Calculated properties

According to DFT-r2SCAN, ordered Os-for-W substitution (1 per 16 W sites) in W [Im-3m] (W15Os (Pm-3m), neutral cell, [100] uniaxial tension with lateral and shear stresses relaxed) has a ΔV/V0 at 1% tensile strain of 0.4 %, a ΔV/V0 at 2.5% tensile strain of 1.1 %, a ΔV/V0 at 5% tensile strain of 2.1 %, a ΔV/V0 at 7.5% tensile strain of 3.0 %, a ΔV/V0 at 10% tensile strain of 3.7 % and a ΔV/V0 at 12.5% tensile strain of 4.2 %.
According to PBEsol ΔSCF on r2SCAN+rVV10 geometries, a Cl atom (bonded to B; accepting an H bond from N; one of 2 alike) of intact adsorbed BCl3 on AlN(10-10), with one NH2 on each top Al and one H on each top N (coverage 1.08 per nm²) (remark: its lab check passed, but had no case like this) has an EB(Cl 2p3/2) (adsorbate-free surface E_vac = 0, calibrated to one experimental line) of 203.38 eV.
At the RPBE on rescaled r2SCAN geometries level, an interstitial Cl atom (Cl_i) in TiB2 (titanium boride) [P6/mmm] (lowest-energy site, Cl coordinated by 1 B and 3 Ti, Cl from HCl with H2 as by-product) (remark: not checked against measurements) shows a solution energy without ZPE correction of 12.73 eV and a solution energy with zero-point vibrational energy (ZPVE) evaluated at the r2SCAN level of 12.79 eV.
According to DFT-r2SCAN, a freestanding NW (wire axis ∥ [001], D = 1.28 nm) of TiSi2 (titanium silicide) [Fddd] (a < b < c setting, 78 atoms per wire unit cell, composition Ti26Si52) (remark: partly reconstructed from the ideal cut; magnetic here, unlike the bulk, perhaps spuriously) has an average relaxation-induced bond strain with respect to the ideal as-cut geometry of -0.1 % and a max. NW cross-sectional width (nucleus to nucleus) of 12.4 Å.
At the LAK on r2SCAN geometries level, a Zn atom (bonded to 4 O at 1.95 to 2.12 Å) in amorphous Ga-Zn-O with Ga:Zn = 1:2 (defect-free, melt-quenched sample 4) (remark: such values missed their lab check; a learned potential made the glass) shows a C_Q(⁶⁷Zn) of 30.9 MHz.
According to r2SCAN ΔSCF on r2SCAN+rVV10 geometries, an N atom (in C8H24N4Ta; bonded to 2 C and Ta; N-C 1.44 to 1.46 Å, N-Ta 2.05 Å) of reacted Ta(NMe2)5 (split into C8H24N4Ta (on Ru) and C2H6N (on Ru)) on uncovered (0001) face of ruthenium (coverage 0.99 × 10¹⁴ cm⁻²) (remark: not checked against measurements; other products may be lower) has a core-level N 1s binding-energy shift (relative to N bonded to 2 C and Ta in gaseous Ta(NMe2)5, a mean over 5 such atoms, after adding the adsorbate-free surface's work function) of 0.17 eV, an initial-state part of the N 1s shift (relative to N bonded to 2 C and Ta in gaseous Ta(NMe2)5, a mean over 5 such atoms, after adding the adsorbate-free surface's work function) of 2.17 eV and a final-state (screening) part of the N 1s shift (relative to N bonded to 2 C and Ta in gaseous Ta(NMe2)5, a mean over 5 such atoms, after adding the adsorbate-free surface's work function) of -2.00 eV.
At the DFT-r2SCAN level, Mg on Ge's site in α-quartz GeO2 [P3121] (in its lowest form at each charge) (remark: a doubtful state; not checked against measurements) shows a trap level Et − Ev (0/-1) of 1.18 eV, a pressure coefficient of the (0/-1) charge transition level with respect to the valence band edge of 71 meV/GPa and a linear pressure coefficient of E_CBM − ε(0/-1) of -30 meV/GPa.
According to r2SCAN with half a core hole, an O atom (neighbours In at 2.09 Å (which has 3 O), In at 2.20 Å (5 O), In at 2.30 Å (6 O); 3.23 Å from the defect) at an O vacancy (charge 0; the missing O was bonded to 3 In and 1 Ga; nearest metals In at 1.5 Å, In at 2.1 Å, In at 2.4 Å, Ga at 2.8 Å and In at 3.7 Å) in amorphous InGaZnO4 cooled from the melt at 270 K/ps (1 eV smearing, energy calibration from the experimental ZnO peak position) (remark: not checked against measurements; a learned potential made the glass) has an O K-edge XANES peak height (absolute cross section, peak 1 of 4) of 0.96 Mb, a cross section at the 2nd of 4 maxima in the O K-edge NEXAFS of 0.90 Mb, an O K-edge absorption cross section at the 3rd of 4 peaks of 0.57 Mb and a peak absorption cross section σ_peak at the oxygen K edge (4th peak out of 4) of 0.47 Mb.
According to PW6B95-D3(BJ)//ωB97X-D3(BJ), the vapor-phase ligand metathesis of Rh(CH2CHCH2)(CO)2 with In(CH3)3 giving Rh(CH3)(CO)2 and In(CH2CHCH2)(CH3)2 (remark: not checked against measurements) has a ΔH_rxn at 298 K of 157.7 kJ mol⁻¹.
At the binary-encounter-Bethe (BEB) theory on G0W0 levels//ωB97X-D3(BJ) level, gaseous SiF(OEt) (name: ethoxofluorosilicon) (remark: not checked against measurements) shows a k_ion (Maxwellian electrons, kBT = 2 eV) of 1.9e-16 m³/s, a k_ion (Maxwellian electrons, kBT = 3 eV) of 1.7e-15 m³/s, a k_ion (Maxwellian electrons, kBT = 5 eV) of 1.2e-14 m³/s and a k_ion (Maxwellian electrons, kBT = 10 eV) of 7e-14 m³/s.
At the ωB97M-V/SMD//B3LYP-D4 with no outer waters level, [Ti(C6H4O2)2(OH)2]²⁻(aq) (distorted octahedral, singlet, ligand bound by 4 phenolic O; ligand, in any protonation state: catecholate) shows a lowest Wiberg bond order from Ti to the ligand's phenolic O of 0.53, a highest Wiberg bond order from Ti to the ligand's phenolic O of 0.61, a lowest Wiberg index between titanium and a hydroxo ligand of 0.75 and a max Wiberg BO for Ti–hydroxo bonds of 0.81.
At the rev-vdW-DF2//r2SCAN+rVV10 level, the reaction OH* + MeOH → OMe* + H2O (surface group's replacement) on hydroxylated bixbyite Y2O3(111) with 3.1 bridging OH nm⁻² (slab area 1.94 nm² per cell) (remark: not checked against measurements; the product isn't quite the equation's) shows a ΔE from infinitely separated reactants to infinitely separated products of -0.01 eV, an energy of the adsorbed products relative to the separated reactants, prior to desorption of -1.01 eV and a desorption energy of the gaseous byproduct of 1.00 eV.
At the DFT-r2SCAN level, Nb impurity in WN (tungsten nitride) [Pm-3m] (element-rich limits at μi = μi(pure element) or where a vacancy formation energy reaches zero, other compounds neglected) (remark: not checked against measurements; this route is in doubt) shows a Q_int (equilibrium, W-rich, from the most stable site) of 7.04 eV and a Q_int (equilibrium, N-rich, from the most stable site) of 8.00 eV.
According to rev-vdW-DF2, R-type (parallel) bilayer GaS sliding from the AbbA BccB state to the AbbA CaaC state (compressive normal stress of 2 GPa across the layers, letters run bottom to top, capital letters denote anions) (remark: not checked against measurements) has an a (fixed at the monolayer value) of 3.600 Å, an electrostatic potential step change (top − bottom, in vacuum) of 57.6 mV, a reversible 2D polarisation P⊥ (half the absolute change in perpendicular dipole moment per unit area) of 0.255 pC/m, a maximum interlayer shear stress of 617 MPa, a 2D stiffness coefficient C11 of a single layer of 85.2 N/m and a 2D stiffness coefficient C12 of a single layer of 19.5 N/m.
According to LAK on r2SCAN geometries, an O atom (bonded to 3 Ga at 1.86 to 2.12 Å) in amorphous Ga-Zn-O with Ga:Zn = 5:1 (defect-free, melt-quenched sample 8) (remark: such values missed their lab check; a learned potential made the glass) has a C_Q(¹⁷O) of 5.70 MHz.
At the HSE06-D3(BJ)//r2SCAN+rVV10 with a ωB97M-V cluster correction level, the reaction O-H* + WF6 → O-WF5* + HF (first ligand exchange) on β-Si3N4(0001) (OH: 6.0/nm², NH: 6.0/nm²) (slab area 1.50 nm² per cell) (remark: not checked against measurements; includes a rearrangement of the surface; other bonds change too) shows a reactant Ead (negative for exothermic adsorption) of -0.64 eV.
At the rev-vdW-DF2 level, N2 adsorbed on bare Pt(111) (coverage 0.94 per nm², intact) shows a d_min(N_ads-Pt_surf) of 1.96 Å.
According to HSE06 ΔSCF, an O atom (bonded to 2 Si at 1.56 to 1.71 Å with an angle of 134°; 1.8 Å from the defect's centre; 5.9 Å into the amorphous SiO2 from the other interface) at an O vacancy (charge +2; 5.8 Å into the amorphous SiO2 from the interface) in a stack of orthorhombic Hf0.5Zr0.5O2(100)/amorphous SiO2 stack (remark: atoms' shifts narrowly missed their lab check; one small model of the interface; the alloy is an ordered stand-in) has a ΔEB(O 1s) relative to the same atom in the defect-free system of 2.91 eV.
At the B3LYP-D4/C-PCM level, SiF3-Ge(SiH3)3 in an aqueous medium (before the bond indicated by the dash is attacked) shows a length of the Si–Ge bond to the leaving group of 2.363 Å.
According to G0W0@ωB97X-D3(BJ)//ωB97X-D3(BJ), gaseous PhNHMe (name: N-methylaniline) (remark: not checked against measurements) has a negative of the energy of occupied level 17 relative to vacuum, counted from the highest, degenerate levels grouped of 22.0 eV, a negative of the energy of occupied level 18 relative to vacuum, counted from the highest, degenerate levels grouped of 23.4 eV, a negative of the energy of occupied level 19 relative to vacuum, counted from the highest, degenerate levels grouped of 25.9 eV and a negative of the energy of occupied level 20 relative to vacuum, counted from the highest, degenerate levels grouped of 28.8 eV.
According to DFT-r2SCAN, a Zn atom (bonded to 5 O; to 4 O without the defect; 2.52 Å from the defect) at interstitial H (charge -1; as a hydroxyl; nearest metals Zn at 2.4 Å, Zn at 2.5 Å, In at 2.9 Å, Zn at 3.0 Å and In at 3.1 Å) in amorphous In-Zn oxide (In:Zn = 1:2) (remark: such values missed their lab check; a learned potential made the glass; it may ionize in a larger cell; metals trap two of the electrons, and in HSE06 such forms are almost never as stable as charge +1; includes a lasting rearrangement of the glass) has a C_Q(⁶⁷Zn) of 20.2 MHz and an asymmetry parameter η of the electric field gradient tensor of 0.48.
At the HSE06 ΔSCF on r2SCAN+rVV10 geometries level, an O atom (in C2H3O2; bonded to C, and to La of the surface; accepting an H bond from O) of the adsorbed product of the step OH* + AcOH → OAc* + H2O on (0001)-oriented hexagonal La2O3 with a hydroxylated surface carrying 10.0 OH sites per nm² (coverage 0.83 × 10¹⁴ cm⁻²) (remark: its lab check passed, but had no case like this; one of several forms of this termination; the surface is metastable, as it has a lower form; the substrate's O line converged slowly; the product may have lower forms; a little less sure, as it converged slowly) shows a ΔEB(O 1s) relative to the substrate line of 3.70 eV.
According to r2SCAN+rVV10, a substitutional Al impurity at the Pb site (Al_Pb) in clausthalite (PbSe) has a nearest-neighbour Al–Se distance, charge state +1 of 2.42 Å and a displacement of Al from the lattice site in charge state +1 of 0.66 Å.
According to harmonic transition-state theory on rev-vdW-DF2, the reaction RuCp2* → Ru(Cp)* + (Cp)* on Al-terminated RuAl(100) precovered with 14.9 Al per nm² (cell cross-section 1.61 nm^2) (remark: this method missed its lab check on clean surfaces' barriers; the layer is metastable; DFT didn't follow the whole path; may be too fast, as any rise to the separated fragments isn't counted) has a log10 of the forward rate constant in s⁻¹ at 200 °C of 11.8, a log10 of the forward rate constant in s⁻¹ at 300 °C of 12.0, a log10 of the forward rate constant in s⁻¹ at 400 °C of 12.1 and a log10 of the reaction probability per incident gas molecule at 300 °C of 0.0.
At the HSE06 ΔSCF on r2SCAN+rVV10 geometries level, an N atom (in C7H19N2Sn; bonded to 2 C and Sn, and to Zn of the surface; one of 2 alike) of the adsorbed product of the step O-H* + Sn(iPr)(NMe2)3 → O-Sn(iPr)(NMe2)2* + HNMe2 on hydroxylated wz-ZnO(0001) (5.6 μ-OH nm⁻²) (coverage 0.92 × 10¹⁴ cm⁻²) (remark: its lab check passed, but had no case like this; the slab has an unscreened polarization field; the slab's own field lowers the top's lines by roughly 0.2 eV against the substrate's; the product may have lower forms) shows an EB(N 1s) (adsorbate-free surface E_vac = 0, calibrated to one experimental line) of 401.45 eV.
According to LAK on r2SCAN geometries, an O atom (bonded to 1 In and 2 Ga at 1.87 to 2.22 Å) in amorphous In-Ga-O with In:Ga = 1:2 (defect-free, melt-quenched sample 3) (remark: such values missed their lab check; a learned potential made the glass) has a C_Q(¹⁷O) of 3.78 MHz.
At the DFT-r2SCAN level, an O atom (bonded to 3 In; 2.75 Å from the defect) at an O vacancy holding two H (charge +2; as one H on metal and a hydroxyl; the missing O was bonded to 4 In; nearest metals In at 2.2 Å, In at 2.2 Å, In at 2.2 Å, In at 2.7 Å and In at 3.8 Å) in amorphous In-Ga oxide (In:Ga = 3:1) (remark: such values missed their lab check; a learned potential made the glass) shows a C_Q(¹⁷O) of 3.18 MHz and an asymmetry parameter η of the electric field gradient tensor of 0.52.
At the rev-vdW-DF2 level, the band of the antisymmetric C-H stretch of CH3 bonded to Si (2 modes per cell) at the reacting site after the step SiH3CH3(g) → SiH2CH3* + H* (at the two atoms of one dimer (bare Si and bare Si)) on clean Si0.5Ge0.5(001)-2×1 (2.5 nm² cell) (remark: the product may have lower forms) shows an intensity-weighted centroid of the harmonic frequencies of 3014 cm-1.
At the DFT-HSE06 level, Zr on Al's site next to interstitial H in alpha-Al2O3 [R-3c] (charge +1, spin 1/2, about C1 symmetry, nucleus: O with 4 Al at 1.88 to 1.99 Å and 1 H at 2.15 Å, 2.15 Å from the atom with the most spin) (remark: this charge is never the stable one) shows a Np↑ − Np↓ in the atom's PAW sphere of 0.026 electrons.
At the DFT-r2SCAN level, As segregated at the Σ5 (210)[001] symmetric tilt grain boundary in bcc Mo (replacing Mo at the most compressed boundary site, coverage of one solute atom per 0.89 nm²) (remark: this method missed its lab check) shows a segregation energy from substitutional solution in bulk molybdenum (negative when the solute is bound) of -0.62 eV.
At the DFT-PBEsol level, the band of the C-C stretch of CH bonded to two C and Co (mixed with the bend of CH bonded to two C and Co; the higher in wavenumber of 2 such; 2 modes per cell) at the reacting site after the step CoCp(CO)2 → Co(C5H5)(CO)* + CO* on bare Ir(111) (1.0 nm² cell) (remark: such values missed their lab check in r2SCAN+rVV10; the product may have lower forms) shows an intensity-weighted centroid of the harmonic frequencies of 1353 cm-1.
According to B3LYP-D4/C-PCM, the second transition state in the aqueous cleavage of the Si-N bond of Si(OH)F2-NHSiH3 (a cluster model of silicon nitride) by HO2⁻ (keeping its O-O bond) (3 further explicit waters, etchant at 1 mol/L, associative path; at this point: H transfer) has a length of the Si–N bond to the leaving group of 1.877 Å and an imaginary frequency magnitude of 965 cm-1.